r²SCAN+rVV10 gives Pca2_1 Hf0.5Zr0.5O2:(Y,Ce) with 6.25% Y and 3.12% Ce on the cation sublattice and 1.56% charge-compensating V_O on the O sublattice (stress-free, single Zr15Hf14Y2CeO63 special quasirandom structure, collective polarization reversal through the Pbcm intermediate with oxygen crossing the cation planes) a transition-state cell volume normalized per cation site of 33.46 Å3 and a computed bandgap (at the transition state) of 1.9 eV.
r²SCAN+rVV10 gives GaN in the NaCl (B1) structure containing 4.17% magnesium and 4.17% zirconium on the metal sites (0 GPa, Ga44Mg2Zr2N48 quasirandom supercell, single configuration) a volume per cation of 19.01 Å3.
r²SCAN+rVV10 gives polar orthorhombic (Pca21) ZrO2 with Si on 6.25% of the cation sites ((001) film at -2% biaxial strain, one quasi-random Zr30Si2O64 cell, uniform polarization reversal through the tetragonal structure) a transition-state cell volume normalized per cation site of 32.92 Å3 and a computed bandgap (at the transition state) of 4.4 eV.
r²SCAN+rVV10 gives wurtzite AlN alloyed with Lu at 8.33% of the cation sites ((0001)-oriented film at +3% epitaxial strain, biaxial, one Al44Lu4N48 special quasirandom structure, uniform switching through the hexagonal layered (h-BN-type) phase) a transition-state cell volume normalized per cation site of 19.79 Å3, a c/a ratio in the transition-state geometry of 1.330 and a computed bandgap (at the transition state) of 3.4 eV.
r²SCAN+rVV10 gives GaN in the flat-layer P6_3/mmc-type hexagonal structure (planarity imposed), with Ca on 33.3% and Ta on 16.7% of cation sites (0 GPa, Ga24Ca16Ta8N48 quasirandom supercell, single configuration) a volume per cation of 26.36 Å3 and a c/a of 1.229.
r²SCAN+rVV10 predicts that polar orthorhombic (Pca21) HfO2 with Al on 6.25% of the cation sites and compensating vacancies on 1.56% of the O sites ((001) film at +2% biaxial strain, one quasi-random Hf30Al2O63 cell) has a volume per cation of 33.81 Å3, a mean polar shift of the anions from ideal fluorite positions of 0.217 angstrom and a σ_in-plane, mean (+ tensile, − compressive) of 7.7 GPa.
r²SCAN+rVV10 predicts that wurtzite AlN alloyed with La at 33.3% of the cation sites ((0001) layer biaxially strained by 0%, one Al32La16N48 quasirandom cell, no configurational averaging) has a volume per cation of 26.68 Å3, a c/a of 1.599, a mean u parameter of 0.3830 and a σ_in-plane, mean (+ tensile, − compressive) of 0.0 GPa.
r²SCAN+rVV10 gives non-polar orthorhombic (Pbcn) HfO2 with Ce on 12.5% of the cation sites, with the dopants filling adjacent cation planes in turn, normal to the polar phase's b axis (Hf28Ce4O64 supercell, cell shape and volume relaxed to zero stress) a volume per cation of 36.99 Å3.
r²SCAN+rVV10 predicts that zinc blende Al0.75Sc0.25N with substitutional O on 6.25% of anions, charge-compensated by cation vacancies on 2.08% of the cation sublattice (0 GPa, Al35Sc12N45O3 quasirandom supercell, single configuration) has a volume per cation of 22.60 Å3.
r²SCAN+rVV10 gives Cd-doped polar orthorhombic HfO2 (Pca2₁) with Cd on 9.38% of cation sites and charge-compensating vacancies on 4.69% of O sites (0 GPa, Hf29Cd3O61 quasirandom supercell, single configuration) a volume per cation of 33.36 Å3 and a mean polar shift of the anions from ideal fluorite positions of 0.243 angstrom.
r²SCAN+rVV10 gives Hf0.5Zr0.5O2 (Pca2₁) doped with Ti at 6.25% of the cation sublattice ((111) layer biaxially strained by +3%, one Hf15Zr15Ti2O64 quasirandom cell, no configurational averaging) a volume per cation of 34.42 Å3, a mean polar shift of the anions from ideal fluorite positions of 0.210 angstrom and a σ_in-plane, mean (+ tensile, − compressive) of 6.6 GPa.
r²SCAN+rVV10 predicts that polar orthorhombic (Pca21) Hf0.5Zr0.5O2 with La on 12.5% of the cation sites, Ce on 6.25% of the cation sites and compensating vacancies on 3.12% of the O sites (stress-free, one quasi-random Hf13Zr13La4Ce2O62 cell) (remark: the polar phase is strongly distorted) has a volume per cation of 35.27 Å3 and a mean polar shift of the anions from ideal fluorite positions of 0.182 angstrom.
r²SCAN+rVV10 predicts that antipolar o-HfO2 (Pbca) containing 12.5% La and 6.25% Ce on a cation basis plus compensating V_O on 3.12% of the O sublattice (0 GPa, Hf26La4Ce2O62 quasirandom supercell, single configuration) has a volume per cation of 34.85 Å3.
r²SCAN+rVV10 predicts that polar orthorhombic ZrO2 (space group Pca2_1) with 12.5% of the cations replaced by Ta and 6.25% of the anions replaced by N (no applied stress, one quasirandom Zr28Ta4O60N4 supercell, single-domain homogeneous reversal by way of the T phase (P4_2/nmc)) has a transition-state cell volume normalized per cation site of 33.75 Å3 and a computed bandgap (at the transition state) of 3.8 eV.
r²SCAN+rVV10 gives Si:HfO2 in the non-polar Pbcn phase, 6.25% Si on cation sites (+2% biaxial strain relative to the polar phase's (111) plane, lowest-energy orientation for this phase, one Hf30Si2O64 SQS cell) a volume per cation of 35.04 Å3 and a σ_in-plane, mean (+ tensile, − compressive) of 1.7 GPa.
r²SCAN+rVV10 predicts that the nonpolar Pbcn phase of HfO2 with 6.25% of the cations replaced by Y, 3.12% by Ce and 1.56% of the O atoms removed for charge neutrality (0 GPa, Hf29Y2CeO63 quasirandom supercell, single configuration) has a volume per cation of 36.51 Å3.
r²SCAN+rVV10 predicts that polar orthorhombic (Pca21) Hf0.5Zr0.5O2 with Gd on 6.25% of the cation sites and compensating vacancies on 1.56% of the O sites (clamped to the polar phase's (001) plane at +3% biaxial strain, in its own lowest orientation, one quasi-random Hf15Zr15Gd2O63 cell) has a volume per cation of 35.12 Å3 and a σ_in-plane, mean (+ tensile, − compressive) of 8.3 GPa.
r²SCAN+rVV10 predicts that polar orthorhombic (Pca21) HfO2 with Si on 3.12% of the cation sites (stress-free, one quasi-random Hf31SiO64 cell, uniform polarization reversal through the tetragonal structure) has a transition-state cell volume normalized per cation site of 33.16 Å3 and a computed bandgap (at the transition state) of 5.2 eV.
r²SCAN+rVV10 gives La,Ta-codoped polar orthorhombic Hf0.5Zr0.5O2 (Pca2₁) with 12.5% La and 12.5% Ta on the cation sites (0 GPa, Hf12Zr12La4Ta4O64 quasirandom supercell, single configuration) (remark: the polar phase is strongly distorted) a volume per cation of 35.33 Å3 and a mean polar shift of the anions from ideal fluorite positions of 0.172 angstrom.
r²SCAN+rVV10 predicts that zinc blende GaN with Mg on 25% of the cation sites and Ti on 25% of the cation sites (stress-free, one quasi-random Ga24Mg12Ti12N48 cell) has a volume per cation of 23.77 Å3.
r²SCAN+rVV10 gives polar orthorhombic (Pca21) Hf0.5Zr0.5O2 with Ce on 6.25% of the cation sites ((111) film at -2% biaxial strain, one quasi-random Hf15Zr15Ce2O64 cell, uniform polarization reversal through the tetragonal structure) a transition-state cell volume normalized per cation site of 33.59 Å3 and a computed bandgap (at the transition state) of 2.7 eV.
r²SCAN+rVV10 gives HfO2 (polar orthorhombic, Pca2_1) with Al on 6.25% of cation sites and O-site vacancies of which 1.56% of O sites are compensating and 1.56% uncompensated (fully relaxed, one Hf30Al2O62 SQS, lowest unconstrained polarization switching pathway found for 32 f.u.) (remark: the saddle is unconfirmed) a transition-state cell volume normalized per cation site of 32.85 Å3 and a computed bandgap (at the transition state) of 1.8 eV.
r²SCAN+rVV10 predicts that Hf0.5Zr0.5O2 (Pca2₁) doped with Ge at 6.25% of the cation sublattice ((001) thin film, in-plane biaxial strain +1%, one Hf15Zr15Ge2O64 quasirandom supercell, homogeneous ferroelectric switching along the Pbcm path in which O²⁻ penetrates the cation planes) has a transition-state cell volume normalized per cation site of 32.86 Å3 and a computed bandgap (at the transition state) of 3.8 eV.
r²SCAN+rVV10 predicts that tetragonal (P42/nmc) Hf0.5Zr0.5O2 with Sc on 12.5% of the cation sites and compensating vacancies on 3.12% of the O sites (clamped to the polar phase's (001) plane at -2% biaxial strain, in its own lowest orientation, one quasi-random Hf14Zr14Sc4O62 cell) has a volume per cation of 32.57 Å3 and a σ_in-plane, mean (+ tensile, − compressive) of -3.7 GPa.